Computed values

We ran PBE on Mn₆RuPtN₂ (P4/mmm) (remark: doubtful: it includes the strain energy of another functional's geometry) and found that its formation energy is -0.36 eV atom⁻¹.
When Ti4CdSnC2 (P-6m2) is calculated with LDA, the formation energy is -0.73 eV atom⁻¹.
When Ge₂BiScO₅ (P3m1) is calculated with rev-vdW-DF2, the formation energy is -1.69 eV atom⁻¹.
When WSeTe (P-6m2) is calculated with revPBE (remark: doubtful: it includes the strain energy of another functional's geometry), the formation energy is -0.24 eV atom⁻¹.
We ran RPBE on SrZrPt₂Bi₂ (R3m) (remark: doubtful: it includes the strain energy of another functional's geometry) and found that its formation energy is -0.72 eV atom⁻¹.
When ordered In₀.₅Al₀.₅P₀.₅As₀.₅ (P3m1) is calculated with PBEsol, the formation energy is -0.31 eV atom⁻¹.
We ran PBE on VPtNi (Pmmm) (remark: doubtful: it includes the strain energy of another functional's geometry) and found that its formation energy is -0.41 eV atom⁻¹.
We ran revTPSS on Ti2Sn (P63/mmc) and found that its formation energy is -0.45 eV atom⁻¹.
We ran rev-vdW-DF2 on ordered Sn₀.₅Ge₀.₅Se₀.₅Te₀.₅ (Pmn2₁) and found that its formation energy is -0.26 eV atom⁻¹.
We ran PBEsol on BaMnWSiO₆ (F-43m) and found that its formation energy is -1.81 eV atom⁻¹.
We ran PBE on Pt₃In₃Sn₂ (Pmm2) and found that its formation energy is -0.24 eV atom⁻¹.
We ran PBE+U on CoZrNb₂O₈ (P2) and found that its formation energy is -2.97 eV atom⁻¹.
We ran SevenNet-0 (machine-learned potential) on Y₃TaO₇ (C222₁) and found that its formation energy is -3.44 eV atom⁻¹.
When NbPt₂Si₃ (Pmc2₁) is calculated with PET-OMAD-S (machine-learned potential), the formation energy is -0.73 eV atom⁻¹.
We ran PBEsol on Al₃AsBi₂ (P3m1) and found that its formation energy is -0.02 eV atom⁻¹.
We ran LDA on Cd2Si2As3I3 (Cm) (remark: doubtful: it includes the strain energy of another functional's geometry) and found that its formation energy is -0.19 eV atom⁻¹.
We ran PBE on DyNiGa₄ (Cmcm) and found that its formation energy is -0.53 eV atom⁻¹.
When Ir₂GaSn (P-6m2) is calculated with PBEsol, the formation energy is -0.18 eV atom⁻¹.
We ran PBE on sodium iron trifluoride (Cmcm) (ferromagnetic configuration) and found that its formation energy is -2.23 eV atom⁻¹.
When ordered InCl₀.₅Br₀.₅ (P4/mmm) is calculated with revPBE (remark: doubtful: it includes the strain energy of another functional's geometry), the formation energy is -0.68 eV atom⁻¹.
We ran PBE on Ag₃CuIn₄ (Pmm2) and found that its formation energy is 0.05 eV atom⁻¹.
We ran PET-OMAD-S (machine-learned potential) on NaBSe2 (P3m1) and found that its formation energy is -0.13 eV atom⁻¹.
We ran PBE+D3 on ordered ZnS₀.₅Se₀.₂₅Te₀.₂₅ (P3m1) (remark: doubtful: it includes the strain energy of another functional's geometry) and found that its formation energy is -0.67 eV atom⁻¹.
When Sr₂SnTiO₆ (P4/mmm) is calculated with PBEsol, the formation energy is -2.79 eV atom⁻¹.
We ran PBE on ordered CsCuCl₁.₅I₁.₅ (Cm) and found that its formation energy is -0.96 eV atom⁻¹.
When MnRu3 (Pmmm) is calculated with PBE, the formation energy is 0.09 eV atom⁻¹.
We ran PBEsol on Ta₂IrCo₅ (Amm2) and found that its formation energy is -0.33 eV atom⁻¹.
When LiNbO3-type lithium tantalate is calculated with r2SCAN, the formation energy is -2.95 eV atom⁻¹. Measurements on it find a formation enthalpy of -1419.2 kJ/mol (hexagonal, 298 K).
We ran SevenNet-l3i5 (machine-learned potential) on ordered InGa₀.₅Al₀.₅Se₃ (P-6m2) and found that its formation energy is -0.46 eV atom⁻¹.
When Ru₂ZrN₃ (P-3m1) is calculated with MACE-MPA-0 (machine-learned potential), the formation energy is -0.09 eV atom⁻¹.
When InScAl2Se6 (Cm) is calculated with PBEsol, the formation energy is -0.90 eV atom⁻¹.
When SbB₃N₄ (Pmm2) is calculated with PET-OMat-S (machine-learned potential) (remark: doubtful: it includes the strain energy of another functional's geometry), the formation energy is -0.04 eV atom⁻¹.